SrRh2B2 (Fddd, #70), Ta replacing Sr (Ta_Sr), 1/8 substitution by r2SCAN meta-GGA → ΔE_sub 4.31 eV
Ga2Te5 (I4/m, #87), (101) facet, film thickness 20.6 Å by DFT (PBEsol) → surface energy 0.34 J m-2
Ba4MgAg2 (P63/mmc, #194) by HSE06 hybrid DFT → D(E) averaged from about 0.4 eV below to about 0.4 eV above EF 0.831 states/eV per atom
Pt4Ni3PdGe4 (I-42m, #121) by DFT (PBEsol) → mean atomic volume 13.9 Å^3/atom